aqueous cleavage of the Si-O bond of Si-OH at a corner of the cube Si8O12, whose other corners bear H (a cluster model of SiO2) by HF2⁻, 3 additional explicit H₂O, etchant at 1 mol L⁻¹, associative reaction path
functional: LC-ωPBE-D3(BJ)/SMD//B3LYP-D4
remark: this method missed its lab check; the change with temperature is unreliable
log₁₀(k_TST/s⁻¹) per bond (80 °C, [etchant] = 1 M): 1.9

clean α-Al2O3(0001), I atom (in I3Si; bonded to Si, and to Al of the surface; one of 2 alike) of reacted SiI4 (split into I3Si (on Al and O) and I (on Al)), coverage = 0.73/nm2
functional: HSE06 ΔSCF on r²SCAN+rVV10 geometries
remark: its lab check passed, but had no case like this; other products may be lower
I 3d5/2 XPS binding energy referred to the vacuum level of the surface before adsorption and calibrated to a single measured peak: 626.01 eV

amorphous In-Ga-Zn oxide (In:Ga:Zn = 3:1:2), O atom (bonded to 3 In and 1 Zn; 3.75 Å from the defect) at interstitial H (charge +1; as a hydroxyl; nearest metals In at 2.6 Å, In at 2.6 Å, In at 2.7 Å, In at 3.1 Å and In at 3.3 Å)
functional: DFT-r2SCAN
remark: not checked against measurements; a learned potential made the glass; without the cell's charged background, about 0.2 eV higher per unit of positive charge; with the core hole its sign may differ
O 1s binding energy shift without final-state effects, relative to the O average in the defect-free film: 0.32 eV
ΔEB(O 1s, initial state) with respect to the same site in the defect-free cell: 0.10 eV

gaseous CoHCl, name: chlorohydridocobalt
functional: ωB97M-V//ωB97X-D3(BJ)
contribution of cobalt 3d atomic orbitals to the molecular orbital holding the excess electron in the relaxed anion: 65 %
contribution of cobalt 4s atomic orbitals to the molecular orbital holding the excess electron in the relaxed anion: 33 %
root-mean-square (RMS) radius of the orbital occupied by the extra electron in the geometry-optimized anion: 1.3 Å

L10 CdPt, (101) single crystal, transport along [010], fully diffuse surface scattering (p = 0)
functional: r²SCAN + a Boltzmann size-effect model
remark: not checked against measurements; its bulk resistivity comes from a calculation that missed its lab check
295 K resistivity of a square nanowire, 5 nm × 5 nm cross-section: 36.2 micro-ohm cm
295 K resistivity of a square nanowire, 10 nm × 10 nm cross-section: 20.6 micro-ohm cm
295 K resistivity of a square nanowire, 20 nm × 20 nm cross-section: 12.4 micro-ohm cm

Ge-substituted ZrO2 with the tetragonal P42/nmc structure and an Ge cation fraction of 9.38%, σ = 0, single SQS configuration, Zr29Ge3O64
functional: DFT-HSE06
remark: the same calculation in r2SCAN+rVV10 missed its lab check; the cell is held, and may deform if free
mean strain-clamped static permittivity, electronic plus ionic: 42.2
lowest principal static dielectric constant at constant strain: 18.6
intermediate principal component of the static permittivity tensor (clamped): 46.5
largest principal static dielectric constant at fixed strain: 61.4

ZnGaInO4 (P2/m, no. 10), Li_Zn defect, Ga and Zn ordered in rows, charge 0, spin 1/2, about C1 symmetry, nucleus: O with 1 Ga at 1.91 Å, 1 Li at 2.03 Å and 1 Zn at 2.03 Å, with the most spin
functional: r²SCAN on HSE06 geometries
remark: in a test radical the isotropic part was over 25% off the all-electron value
¹⁷O A_iso: -93.1 MHz
uniaxial hyperfine constant b of the oxygen-17 nucleus (A∥ = a + 2b): -112 MHz

a-InGaZnO (In:Ga:Zn = 1:1:2), O atom (neighbours Ga at 1.78 Å (which has 3 O), Zn at 1.96 Å (4 O), Zn at 2.02 Å (4 O); 3.41 Å from the defect) at an O vacancy (charge +2; the missing O was bonded to 1 In, 1 Ga and 2 Zn; nearest metals Zn at 2.4 Å, In at 2.5 Å, Zn at 2.7 Å, Zn at 2.9 Å and Ga at 3.0 Å)
functional: LAK with a full core hole on r²SCAN geometries
remark: such values missed their lab check; a learned potential made the glass; includes a lasting rearrangement of the glass
defect-induced shift of the same atom's O K-edge onset: -1.12 eV
change in oxygen K-edge X-ray absorption centroid energy from that of the same atom without the defect: -0.13 eV